DFT results

1. YNi₄As in Cmmm: DFT-r2SCAN n(As 4p) per atom summed over filled states 3.8, occupied As 4p band center relative to the Fermi level -5.32 eV
2. La₃InSn₄ in Fmm2: DFT-r2SCAN n(La 5d) per atom summed over filled states 2.2, occupied La 5d band center relative to the Fermi level -2.26 eV, n(La 4f) per atom summed over filled states 0.2, occupied La 4f band center relative to the Fermi level -1.26 eV, n(In 5s) per atom summed over filled states 1.2, occupied In 5s band center relative to the Fermi level -5.49 eV
3. Ba4Sr9Ca2 in P-1: DFT-r2SCAN n(Ba 5p) per atom summed over filled states 6.0, occupied Ba 5p band center relative to the Fermi level -14.59 eV
4. SrYNi₂As₂ in P3̄m1: DFT-r2SCAN n(Y 4d) per atom summed over filled states 2.1, n(Ni 3d) per atom summed over filled states 9.0, occupied Ni 3d band center relative to the Fermi level -1.51 eV, n(As 4s) per atom summed over filled states 1.6, occupied As 4s band center relative to the Fermi level -11.30 eV, n(As 4p) per atom summed over filled states 4.2
5. Rb₂Ca₂AsP in P4mm: r2SCAN+rVV10 n(P 3p) per atom summed over filled states 4.9, centre of gravity of the occupied P 3p states with respect to the top of the valence band -0.55 eV
6. HfNbSn4 in I4/mcm: DFT-r2SCAN n(Sn 5p) per atom summed over filled states 2.6, occupied Sn 5p band center relative to the Fermi level -2.66 eV
7. Au₃Sn₂Bi₃ in Cmcm: r2SCAN+rVV10 n(Au 5d) per atom summed over filled states 9.6, occupied Au 5d band center relative to the Fermi level -4.90 eV, n(Sn 5s) per atom summed over filled states 1.7, occupied Sn 5s band center relative to the Fermi level -6.99 eV, n(Sn 5p) per atom summed over filled states 2.5, occupied Sn 5p band center relative to the Fermi level -3.54 eV
8. Ca₂Rh₅InGa₂ in P4/mbm: DFT-r2SCAN n(Rh 4d) per atom summed over filled states 8.6, occupied Rh 4d band center relative to the Fermi level -2.06 eV, n(In 5s) per atom summed over filled states 1.1, occupied In 5s band center relative to the Fermi level -6.06 eV, n(In 5p) per atom summed over filled states 2.1, occupied In 5p band center relative to the Fermi level -2.87 eV
9. Cu2AuSn4 in R-3m: DFT-r2SCAN n(Sn 5p) per atom summed over filled states 2.7, occupied Sn 5p band center relative to the Fermi level -3.56 eV
10. La₈Co₄Au in C2/m: DFT-r2SCAN n(La 5d) per atom summed over filled states 2.3, occupied La 5d band center relative to the Fermi level -1.54 eV, n(La 4f) per atom summed over filled states 0.2, occupied La 4f band center relative to the Fermi level -1.50 eV, n(Co 3d) per atom summed over filled states 7.9, occupied Co 3d band center relative to the Fermi level -1.65 eV
11. Li₂VF₅·H₂O in P1̄: r2SCAN+U n(F 2p) per atom summed over filled states 5.7, centre of gravity of the occupied F 2p states with respect to the top of the valence band -4.60 eV
12. Sc₆CrBi₂ in P6̄2m: DFT-r2SCAN n(Sc 3d) per atom summed over filled states 1.8, occupied Sc 3d band center relative to the Fermi level -1.30 eV, n(Cr 3d) per atom summed over filled states 5.1, occupied Cr 3d band center relative to the Fermi level -1.72 eV, n(Bi 6s) per atom summed over filled states 1.7, occupied Bi 6s band center relative to the Fermi level -11.51 eV